Task: estimate the LAK + Landauer transport result for hcp Ru asymmetric 70° GB (10 -6 -4 1)/(8 -6 -2 -9) with interstitial S (ML-potential energy ranking 55 of 76 (1 = lowest energy), solute loading 0.99 atoms per nm²) (remark: the same calculation in r2SCAN missed its lab check on pure metals' clean boundaries).
Answer: specific resistance added to the clean boundary's 0.132 fΩ m², specific resistance 0.897 fΩ m², mean electron reflection probability (incident from the (10 -6 -4 1) grain) 56.0 %, mean electron reflection probability (incident from the (8 -6 -2 -9) grain) 61.3 % and Landauer conductance per area 0.6535 ×10¹⁵ S/m²